{"compound": "reaction Ir(EtCp)(chd)* + O* → Ir(EtCp)* + cyclo[CH(O)CHCH2CH2CHCH]* on Ir(111) precovered with 5.0 O per nm²", "system": "1.61 nm² cell, chd: 1,3-cyclohexadiene", "method": "rev-vdW-DF2", "remark": "this method missed its lab check on clean surfaces' barriers; an adsorbed state may be short-lived; the barrier may be too high, as the path starts above the reactants' lowest state; a lower path, on which other bonds change too, may exist; the barrier may be too low, as DFT didn't follow the whole path; the path may rise further; only an estimate, as no saddle converged", "activation energy relative to the separately adsorbed reactants [eV]": 2.47}
{"compound": "reaction Rh(EtCp)(cod)* + O* → Rh(cod)* + cyclo[C(CH2CH3)(O)CHCHCHCH]* on Rh(111) precovered with 7.6 O per nm²", "system": "1.57 nm² cell, cod: 1,5-cyclooctadiene", "method": "optB88-vdW//rev-vdW-DF2", "remark": "the same calculation in rev-vdW-DF2 missed its lab check on clean surfaces' barriers; includes a transfer of charge that depends on the cell, and is probably overstated; the layer has a lower arrangement that the search missed; the barrier may be too high, as the path starts above the reactants' lowest state; the layer rearranges into a higher form than its reference, and a lower one may exist; the search may have missed a lower arrangement of the layer; the barrier may be too low, as DFT didn't follow the whole path; a lower path may have been missed; DFT didn't follow the whole path", "activation energy relative to the separately adsorbed reactants [eV]": 2.21}